Simulation summary

compound; symmetry; system; method; remark; result
ordered Hf0.5Zr0.5O2; Pc; vacancy–W complex (VHf–WHf), polar orthorhombic phase, Hf and Zr in alternate (001) planes, charge -3, spin 1/2, about C1 symmetry, nucleus: Hf with 7 O at 2.07 to 2.21 Å, 3.75 Å from the atom with the most spin; HSE06 hybrid DFT; -; "net spin on the atom (in its Voronoi cell) 0.002 electrons; net d spin on the atom (in its PAW sphere) 0.002 electrons"
4H-SiC; P63mc; Mg on Si's site next to Si on C's site, in its lowest form at each charge; DD-r2SCAN; not checked against measurements; "transition level above valence band (+3/0) 1.23 eV; pressure coefficient of the transition level's height above the valence band (+3/0) 15 meV/GPa; pressure coefficient of the transition level's depth below the conduction band (+3/0) -12 meV/GPa"
reactant complex of the gas-phase reaction CoCp(CO)2 + Si(OCH3)(OSiH3)3 → Co(CH3O)(CO)2 + Si(OSiH3)3(cyclo[CHCHCHCHCH]); -; "singlet; second reactant: a molecular model of a methoxy group; surface modeled: silica"; ωB97M-V//ωB97X-D3(BJ); not checked against measurements; enthalpy at 298 K relative to the separated reactants -27.0 kJ/mol
cubic Y2O3; Ia-3; Y monovacancy (VY), on the Y site with 6 O neighbours at a mean 2.28 Å, net spin 2 μB at charge +1 and 1 μB at charge 0; r2SCAN meta-GGA; -; "mass-weighted displacement ΔQ between the charge states (+1/0) 1.19 amu^½ Å; largest displacement of an atom between the charge states (+1/0) 0.05 Å"